## (101̄4) facet of MnCl₂, reaction Mn(NH2)* + Cl* → Mn vacancy + MnCl(NH2)(g) at a top Mn atom (originally bonded to 5 Cl), 1.58 nm² cell
r²SCAN+rVV10 results
remark: not checked against measurements
desorption energy of the etch product: 3.16 eV

## alpha-AlF₃ (011̄2), 6-fold coordinated site, reaction Al(hfac)3* → Al vacancy + Al(hfac)3(g) at a top Al atom (originally bonded to 6 F), 1.92 nm² cell
rev-vdW-DF2//r²SCAN+rVV10 results
remark: not checked against measurements; a state may be metastable
desorption energy of the etch product: 2.69 eV

## fluorinated α-phase Al₂O₃(0001) with 15.3 F per square nanometre, reaction Al(acnac)3* → Al vacancy + Al(acnac)3(g) (acnac = 4-iminopent-2-en-2-olate) at a top Al atom (originally bonded to 3 O and 3 F), 1.37 nm² cell
HSE06-D3(BJ)//r²SCAN+rVV10 results
remark: not checked against measurements; a state may be metastable
desorption energy of the etch product: 2.01 eV

## ZnF2(110) with one added ZnF2 unit, reaction Zn(HCOO)* + F* → ZnF(HCOO)(g) at the added Zn atom (originally bonded to 5 F), 1.65 nm² cell
RPBE//r²SCAN+rVV10 results
remark: not checked against measurements
desorption energy of the etch product: 0.97 eV

## F-terminated m-ZrO₂(1̄11) (18.0 F nm⁻²), reaction Zr(OH)* + 3 F* → Zr vacancy + ZrF3(OH)(g) at a top Zr atom (originally bonded to 6 F; already out on the surface, 6.4 Å from its lattice site), in a rebuilt form of the surface, 1.33 nm² cell
HSE06-D3(BJ)//r²SCAN+rVV10 results
remark: not checked against measurements; includes a rearrangement of the surface; the surface has many rebuilt forms, and lower ones may exist; the surface is metastable, as it has a lower form
desorption energy of the etch product: 2.48 eV

## amorphous ZrF₄, reaction Zr(CH3)4* → Zr vacancy + Zr(CH3)4(g) at a top Zr atom (originally bonded to 6 F), 1.39 nm² cell
RPBE//r²SCAN+rVV10 results
remark: not checked against measurements; one site of one small amorphous model
desorption energy of the etch product: 0.09 eV

## 5-fold site on the GaF₃(011̄2) surface, reaction Ga(THF)* + 3 F* → Ga vacancy + GaF3(THF)(g) at a top Ga atom (originally bonded to 5 F), 2.01 nm² cell
ωB97M-V//r²SCAN+rVV10 results
remark: not checked against measurements
desorption energy of the etch product: 5.03 eV

## (011̄2) facet of InF₃, reaction In(OiPr)* + 2 F* → In vacancy + InF2(OiPr)(g) at a top In atom (originally bonded to 6 F), 1.17 nm² cell
HSE06-D3(BJ)//r²SCAN+rVV10 results
remark: not checked against measurements
desorption energy of the etch product: 5.14 eV